Calculated properties

We ran harmonic transition-state theory on optB88-vdW//rev-vdW-DF2 on the reaction SiH4* + Cl* → SiH3* + HCl* on Ni/Si-terminated NiSi(010) (axes b < a < c) (remark: the same calculation in rev-vdW-DF2 missed its lab check on barriers; a pose with a barely broken bond is lower) and found that its log₁₀(k_−1/s⁻¹), reverse step, per site with θ = 1 for each reacting adsorbate, T = 300 °C is 10.2.
When the dissociation of adsorbed BCl3 into adsorbed BCl2 and Cl on B-precovered Mo(321) (23.4 B atoms per nm²) (slab area 1.11 × 10⁻¹⁴ cm² per cell) is calculated with harmonic transition-state theory on RPBE//rev-vdW-DF2 (remark: the surface itself rearranges; the layer rearranges into a lower form than its reference; the layer has a lower arrangement that the search missed; the saddle has no imaginary mode on a rigid slab; counts from the reactant's rearranged layer), the log₁₀(k_−1/s⁻¹), reverse step, per site with θ = 1 for each reacting adsorbate, T = 300 °C is 7.1.
When the dissociation of adsorbed SiI2N(CH3)2 into adsorbed N(CH3)2 and SiI2 on the Si-terminated NbSi2(10-12) surface is calculated with harmonic transition-state theory on RPBE//rev-vdW-DF2 (remark: the surface itself rearranges), the log₁₀(k_−1/s⁻¹), reverse step, per site with θ = 1 for each reacting adsorbate, T = 300 °C is 6.8.
When the reaction AlH2(EtCp)* → AlH2* + (EtCp)* on Al/Ir-terminated IrAl(110) is calculated with harmonic transition-state theory on r²SCAN+rVV10//rev-vdW-DF2 (remark: the same calculation in rev-vdW-DF2 missed its lab check on barriers; a bond is so stretched that an adsorbate may be little more than its pieces; the path may rise further; only an estimate, as no saddle converged), the log₁₀(k_−1/s⁻¹), reverse step, per site with θ = 1 for each reacting adsorbate, T = 300 °C is 5.8.
We ran harmonic transition-state theory on RPBE//rev-vdW-DF2 on the reaction Pt(cyclo[CH2CH2CHCHCH2CHCHCH])* → Pt* + cyclo[CH2CH2CHCHCH2CHCHCH]* on Si-terminated PtSi(011) (axes b < a < c) (remark: the surface itself rearranges; a much lower path may exist; no saddle, and the path may rise further) and found that its log₁₀(k_−1/s⁻¹), reverse step, per site with θ = 1 for each reacting adsorbate, T = 300 °C is 12.1.
When the reaction hfac* + CH3CH2OH* → Hhfac* + CH3CH2O* on Ir(111) (Hhfac: hexafluoroacetylacetone (enol), hfac: hexafluoroacetylacetonate) is calculated with harmonic transition-state theory on rev-vdW-DF2 (remark: this method missed its lab check on barriers), the log₁₀(k_−1/s⁻¹), reverse step, per site with θ = 1 for each reacting adsorbate, T = 300 °C is 13.1.
We ran harmonic transition-state theory on RPBE//rev-vdW-DF2 on the reaction Ru(dmbd)(CO)3* + O* → Ru(CO)3* + CH3C(CH2)C(CH2)(CH3)O* on Ru(0001) (dmbd: 2,3-dimethylbutadiene) (remark: only an estimate, as no saddle converged) and found that its log₁₀(k_−1/s⁻¹), reverse step, per site with θ = 1 for each reacting adsorbate, T = 300 °C is -2.3.
We ran harmonic transition-state theory on rev-vdW-DF2 on the reaction SiCl3OC(CH3)(CHC(CH3)(O))* → acac* + SiCl3* on Si-terminated IrSi(011) (axes b < a < c) (acac: acetylacetonate) (remark: this method missed its lab check on barriers) and found that its log₁₀(k_−1/s⁻¹), reverse step, per site with θ = 1 for each reacting adsorbate, T = 300 °C is -7.7 and its log10 γ at 300 °C, γ = reaction probability per gas-surface collision is -1.7.
When the elementary step CH3O* → CH3* + O* at the Co/Si-terminated (100) surface of CoSi is calculated with harmonic transition-state theory on r²SCAN+rVV10//rev-vdW-DF2 (remark: the same calculation in rev-vdW-DF2 missed its lab check on barriers; the slab's lower magnetic state isn't used), the log₁₀(k_−1/s⁻¹), reverse step, per site with θ = 1 for each reacting adsorbate, T = 300 °C is -4.8.
We ran harmonic transition-state theory on RPBE//rev-vdW-DF2 on NH3_ads + F_ads → NH2_ads + HF_ads on Mo2N(001) (β phase, Mo/N-terminated) and found that its log₁₀(k_−1/s⁻¹), reverse step, per site with θ = 1 for each reacting adsorbate, T = 300 °C is 11.3.
When Br atom transfer from adsorbed SiBr4 to the Si-terminated (112) surface of tetragonal WSi2, leaving SiBr3* is calculated with harmonic transition-state theory on RPBE//rev-vdW-DF2, the log₁₀(k_−1/s⁻¹), reverse step, per site with θ = 1 for each reacting adsorbate, T = 300 °C is -4.5 and the log10 γ at 300 °C, γ = reaction probability per gas-surface collision is -9.5.
When Cl transfer from adsorbed SiCl3N(CH3)2 to the Si/Ti-terminated C54-TiSi2(131) surface (unit cell with a < b < c) to give SiCl2N(CH3)2* and Cl* is calculated with harmonic transition-state theory on RPBE//rev-vdW-DF2, the log₁₀(k_−1/s⁻¹), reverse step, per site with θ = 1 for each reacting adsorbate, T = 300 °C is -8.7 and the log10 γ at 300 °C, γ = reaction probability per gas-surface collision is -11.5.
When the reaction BH2OC(CF3)(CHC(CF3)(O))* → BHOC(CF3)(CHC(CF3)(O))* + H* on Cu(111) is calculated with harmonic transition-state theory on RPBE//rev-vdW-DF2, the log₁₀(k_−1/s⁻¹), reverse step, per site with θ = 1 for each reacting adsorbate, T = 300 °C is 10.5 and the log10 γ at 300 °C, γ = reaction probability per gas-surface collision is -22.9.
When the elementary step CCHCHCHCCHCHC* → CHCHCHC* + CCHCHC* on Rh(111) at an O precoverage of 6.0 nm⁻² (slab area 1.01 × 10⁻¹⁴ cm² per cell) is calculated with harmonic transition-state theory on r²SCAN+rVV10//rev-vdW-DF2 (remark: the same calculation in rev-vdW-DF2 missed its lab check on clean surfaces' barriers; the layer rearranges into a higher form than its reference, and a lower one may exist; the slab's lower magnetic state isn't used; may be too fast, as any rise to the separated fragments isn't counted), the log₁₀(k_−1/s⁻¹), reverse step, per site with θ = 1 for each reacting adsorbate, T = 300 °C is 5.1.
When the elementary step Al(CH3)2I* → Al(CH3)I* + CH3* on Al-terminated γ-phase TiAl(110) is calculated with harmonic transition-state theory on rev-vdW-DF2 (remark: this method missed its lab check on barriers; a reactant or product has no intact minimum), the log₁₀(k_−1/s⁻¹), reverse step, per site with θ = 1 for each reacting adsorbate, T = 300 °C is 11.5.
When the reaction Ta(CO)* → Ta* + CO* on N-terminated ε-TaN(10-11) is calculated with harmonic transition-state theory on rev-vdW-DF2 (remark: this method missed its lab check on barriers; a lower minimum than the products' lies just after the saddle), the log₁₀(k_−1/s⁻¹), reverse step, per site with θ = 1 for each reacting adsorbate, T = 300 °C is 13.1.
We ran harmonic transition-state theory on r²SCAN+rVV10//rev-vdW-DF2 on the surface reaction NH3_ads + I_ads → NH2_ads + HI_ads on Al-terminated Al3Ti(110) (remark: the same calculation in rev-vdW-DF2 missed its lab check on barriers) and found that its log₁₀(k_−1/s⁻¹), reverse step, per site with θ = 1 for each reacting adsorbate, T = 300 °C is 8.9.
We ran harmonic transition-state theory on RPBE//rev-vdW-DF2 on the elementary step AlCl4* → AlCl3* + Cl* at the Al/Co-terminated (110) surface of CoAl (remark: the barrier may be too low, as DFT didn't follow the whole path) and found that its log₁₀(k_−1/s⁻¹), reverse step, per site with θ = 1 for each reacting adsorbate, T = 300 °C is 7.6.
When the reaction SiCl* → Cl* + Si* on Si-terminated tetragonal MoSi2(112) precovered with 4.8 Si per nm² (slab area 1.24 × 10⁻¹⁴ cm² per cell) is calculated with harmonic transition-state theory on optB88-vdW//rev-vdW-DF2 (remark: the same calculation in rev-vdW-DF2 missed its lab check on clean surfaces' barriers; an adsorbed state may be short-lived; the barrier may be far too high, as the path may not begin at the reactant's lowest pose; the surface itself rearranges; a lower path, on which other bonds change too, may exist), the log₁₀(k_−1/s⁻¹), reverse step, per site with θ = 1 for each reacting adsorbate, T = 300 °C is 3.1.
When the reaction SiC* → C* + Si* on Si-terminated TaSi2(10-12) is calculated with harmonic transition-state theory on RPBE//rev-vdW-DF2 (remark: the surface itself rearranges; the saddle has no imaginary mode on a rigid slab), the log₁₀(k_−1/s⁻¹), reverse step, per site with θ = 1 for each reacting adsorbate, T = 300 °C is 10.3.
We ran harmonic transition-state theory on optB88-vdW//rev-vdW-DF2 on Al(N(CH3)2)2* + Ta(CH3)3Cl2* → Al(N(CH3)2)2Cl* + Ta(CH3)3Cl* on the Al-terminated Al3Ta(110) surface (remark: the same calculation in rev-vdW-DF2 missed its lab check on barriers; the program warned about an electronic state) and found that its log₁₀(k_−1/s⁻¹), reverse step, per site with θ = 1 for each reacting adsorbate, T = 300 °C is -3.4.
We ran harmonic transition-state theory on rev-vdW-DF2 on the dissociation of adsorbed Al(CH3)3Cl into adsorbed Al(CH3)2Cl and CH3 on the Al-terminated RuAl(100) surface (remark: this method missed its lab check on barriers; only an estimate, as no saddle converged) and found that its log₁₀(k_−1/s⁻¹), reverse step, per site with θ = 1 for each reacting adsorbate, T = 300 °C is 7.1.
When the reaction AlH(CH3)2* → Al(CH3)2* + H* on Al-terminated θ-CuAl2(001) precovered with 2.2 acac per nm² (1.83 nm² cell, acac: acetylacetonate) is calculated with harmonic transition-state theory on optB88-vdW//rev-vdW-DF2 (remark: the same calculation in rev-vdW-DF2 missed its lab check on clean surfaces' barriers; the surface itself rearranges; the layer has a lower arrangement that the search missed; counts from the reactant's rearranged layer), the log₁₀(k_−1/s⁻¹), reverse step, per site with θ = 1 for each reacting adsorbate, T = 300 °C is 8.9.
When the reaction Ti(N(CH3)2)4* → Ti(N(CH3)2)3* + N(CH3)2* on Si-terminated TiSi(210) (axes b < c < a) is calculated with harmonic transition-state theory on RPBE//rev-vdW-DF2 (remark: the barrier may be too low, as DFT didn't follow the whole path), the log₁₀(k_−1/s⁻¹), reverse step, per site with θ = 1 for each reacting adsorbate, T = 300 °C is 5.9 and the log10 γ at 300 °C, γ = reaction probability per gas-surface collision is -15.8.